Formula	System	Method	Remark	Result
hydroxylated α-cristobalite SiO2(101) (single silanols, 4.9 OH/nm²)	band of the Si-O stretch of OH bonded to Hf and Si (one mode per cell) at the reacting site before the step O-HfI3* + H2S → O-HfI2(SH)* + HI (earlier: HfI4 binds at O-H and loses I as HI), 1.6 nm² supercell	PBEsol	not checked against measurements; less sure, as it couples to atoms that were held	integrated IR absorption intensity per cell, polarised along the surface normal 47 km/mol
(-111) facet of monoclinic HfO2 hydroxylated to 2.3 terminal and 2.3 bridging OH sites per nm²	band of the bend of OH bonded to two Hf (the lower in wavenumber of 2 such; 2 modes per cell) at the reacting site after the step O-H* + MoF6 → O-MoF5* + HF, 1.3 nm² supercell	PBEsol	not checked against measurements; other bonds also changed, which the equation doesn't show; the product may have lower forms	integrated IR absorption intensity per cell, polarised along the surface normal 18 km/mol
pristine Si(001)(2×1)	band of the rock of NH2 bonded to Ge (one mode per cell) at the reacting site after the step NH3(g) → NH2* + H* (at neighbouring atoms of two dimers in one row (bare Ge and bare Ge)), 2.4 nm² supercell	PBEsol	not checked against measurements; the product may have lower forms	integrated IR absorption intensity per cell, polarised along the surface normal 0.8 km/mol
amorphous InGaZnO4 with 6.9 OH per nm²	band of the Ga-O stretch of OH bonded to Ga (mixed with the motion of the slab's own bonds; the higher in wavenumber of 2 such; one mode per cell) at the reacting site after the step O-H* + AlMe3 → O-AlMe2* + CH4, 1.2 nm² cell	r2SCAN+rVV10	not checked against measurements; one small patch, and a learned potential made the glass; the product may have lower forms	integrated IR absorption intensity per cell, polarised along the surface normal 19 km/mol
β-Si3N4(0001) covered with NH2 (6.0 nm⁻²) and NH (6.0 nm⁻²)	band of the rock of CH3 bonded to C (mixed with the rock of CH2 bonded to C and N; the lower in wavenumber of 2 such; 2 modes per cell) at the reacting site after the step N-H* + Hf(NEtMe)4 → N-Hf(NEtMe)3* + HNEtMe, 1.5 nm² supercell	PBEsol	not checked against measurements; the product may have lower forms; rough, from few k-points	IR band intensity per simulation cell (sum over both field directions parallel to the surface) 13 km/mol
pristine Mo(110) slab	band of the Mo-F stretch of F bonded to Mo and W (one mode per cell) at the reacting site after the step WF5* → WF4* + F* (earlier: WF6 dissociates at its bond to F), 1.1 nm² supercell	r2SCAN+rVV10	not checked against measurements; other bonds also changed, which the equation doesn't show; the product may have lower forms	integrated IR absorption intensity per cell, polarised along the surface normal 2.6 km/mol
bare Ru(0001)	band of the antisymmetric deformation of CH3 bonded to three Ru (2 modes per cell) at the reacting site after the step AlMe2(OiPr) → AlMe(OiPr)* + Me*, 1.0 nm² cell	PBEsol	not checked against measurements; the product may have lower forms	integrated IR absorption intensity per cell, polarised along the surface normal 0.1 km/mol